{"compound": "ZnCa2SrN", "space_group": "P4/mmm", "system": "neutral N self-interstitial (N_i), calculated in a cell of 30 atoms", "method": "r2SCAN meta-GGA", "greatest distance moved by any host atom [Å]": 0.274}
{"compound": "K2NiF4-type C2S", "system": "H on the O site (H_O) (next to 2 Si), 1 out of 20", "method": "HSE06 hybrid DFT", "theoretical widest band gap in the vicinity of the Fermi level [eV]": 4.845, "theoretical E_gap (HOMO-LUMO) [eV]": 1.091, "total spin moment per cell [μ_B]": 1, "maximum local spin moment [μ_B]": 0.105}
{"compound": "Sr2TeH2", "space_group": "I4/mmm", "method": "HSE06 hybrid DFT", "remark": "doubtful: it includes the strain energy of another functional's geometry", "ΔE_f [eV per atom]": -1.14}
{"compound": "WVO4", "space_group": "I41md", "system": "N substituting for O (next to 2 V and 1 W), 12.5% N", "method": "r2SCAN meta-GGA", "electronic density of states near the Fermi level (within about 0.4 eV) [states/eV per atom]": 0.320}